[r²SCAN] Ti3SnO8 (space group P2): rigidity modulus = 92 GPa, E = 242 GPa
[RPBE] LaMg5Ni2 (space group Immm), (103)-oriented surface: RPBE-calculated hydrogen adsorption energy ΔE_H* = -0.50 eV, RPBE-calculated sulfur adsorption energy ΔE_S* = -2.20 eV, difference in energy of adsorption (H minus S) at the GGA-RPBE level = 1.70 eV
[r²SCAN] GaSn2Bi (space group I-42d): magnetization M = 0.0 Bohr magnetons per atom
[HSE06] lithium fluorosulfonate (space group C2/m): calculated minimum direct energy gap = 8.20 eV
[r²SCAN+rVV10] PrAsTe (space group Pnma), (102)-oriented surface (remark: may be polar): γ_surf = 0.9 J m-2
[HSE06] Sb2TeS5 (space group Pmmn): calculated bandgap energy = 0.8 eV
[r²SCAN] SrCu4As2 (space group R-3m), (10-17)-oriented surface: γ_surf = 0.8 J m-2
[r²SCAN+rVV10] sodium hexachloromolybdate(III) (space group P-31c), (0001)-oriented surface: γ_surf = 0.3 J m-2
[r²SCAN, against HSE06's band edges] CuAu-ordered InGaP2 (space group P-4m2), Cr at the In position: E_C − E_D = 1.37 eV, E_A − E_V = 1.04 eV, deepest defect level measured from the nearest band edge = 0.71 eV
[HSE06] Cu2HgGeSeS3 (space group Cm): mean atomic volume = 21 Å³/atom
[r²SCAN] SrNdCuS3 (space group Pnma): density = 4.71 g/cc, decomposition energy (negative if stable) = -22 meV atom⁻¹
[r²SCAN+rVV10] Mn3CrSe6 (space group R-3): elongation of the equilibrium crystal habit = 1, ECS flatness = 1.16, weighted surface energy γ̄ (Wulff shape) = 0.62 J m-2, formation energy of a 5-nanometer particle = -0.665 eV atom⁻¹, sphericity of the Wulff shape = 0.92
[r²SCAN] SrTl2 (space group P63/mmc), (10-12) surface: N2 adsorption energy ΔE_ads in the molecular state from r2SCAN = -0.24 eV
[r²SCAN] MgInF5 (space group C2/c), (20-3)-oriented surface (remark: perhaps lowered by a distortion): γ_surf = 0.3 J m-2
[r²SCAN] CuNb3O8 (space group P21/c): surface energy for the energetically favored orientation and termination = 0.59 J m-2
[HSE06] SnGeO4 (space group P21/c): calculated minimum direct energy gap = 3.14 eV, density = 6.68 g/cc
[r²SCAN] double perovskite calcium orthotellurate: r2SCAN electronic dielectric constant = 3.43
[r²SCAN] Hf36O (space group P-3m1), nonmagnetic calculation: density = 13.24 g/cc, E_coh = 6.43 eV atom⁻¹, density of states at the Fermi energy = 0.587 per eV per atom
[r²SCAN] Pd9Te4 (space group P21/c): density = 10.29 g/cc, decomposition energy (negative if stable) = 7 meV atom⁻¹, E_coh = 3.85 eV atom⁻¹, density of states at the Fermi energy = 0.36 per eV per atom; vs experiment: density 10.25 g/cm³ (telluropalladinite)
[r²SCAN+rVV10] In4AsP3 (space group Amm2): formation enthalpy = -0.3 eV atom⁻¹
[band alignment in G0W0 (on r²SCAN's bands)] La4Ti3O12 (space group R-3), (0001)-oriented surface, atoms: as cut: G0W0 ionization potential = 5.00 eV, depth of the G0W0 quasiparticle conduction band edge below the vacuum level = 0.10 eV
[LDA] V4SiC2 (space group Cmcm), compare: mixture: LDA-calculated energy gap = 0.00 eV
[r²SCAN] Nb2AlB6 (space group P6/mmm), (10-12)-oriented surface: work function = 4.3 eV
[r²SCAN] Ti5VRh6 (space group P4/mmm), (102)-oriented surface: γ_surf = 2.2 J m-2
[r²SCAN] Lu7Y8CuO16(O2)8 (space group P1): formation enthalpy = -3.0 eV atom⁻¹
[r²SCAN] Sr2Ir2Ge (space group C2/c): density = 9.17 g/cc, decomposition energy (negative if stable) = -5 meV atom⁻¹, E_coh = 4.90 eV atom⁻¹, density of states at the Fermi energy = 0.21 per eV per atom
[DD-RSH-CAM] magnesium metasilicate (space group Pbcn): calculated bandgap energy = 9.1 eV; vs experiment: MgSiO3 (enstatite, Pbca): band gap 8.8 eV (300 K, normal-incidence specular reflectance)
[r²SCAN+rVV10] Sc4As3S (space group Cmmm): elongation of the equilibrium crystal habit = 1.05, ECS flatness = 1, weighted surface energy γ̄ (Wulff shape) = 0.869 J m-2, formation energy of a 5-nanometer particle = -1.615 eV atom⁻¹, sphericity of the Wulff shape = 0.81
[r²SCAN] CaNb4O8 (space group Cm), (101)-oriented surface: γ_surf = 0.9 J m-2
[the study of adsorption in HSE06+D4 (starting from r²SCAN's structures)] alpha-Ga2O3 (space group R-3c), (0001) surface: ΔE_F* (HSE06+D4) = 1.635 eV
[r²SCAN+rVV10] ScInS3 (space group Cmc21): density = 3.65 g/cc, decomposition energy (negative if stable) = 52 meV atom⁻¹, E_coh = 4.66 eV atom⁻¹
[r²SCAN] C15 YNi2, (100)-oriented surface, nonmagnetic calculation: work function = 3.2 eV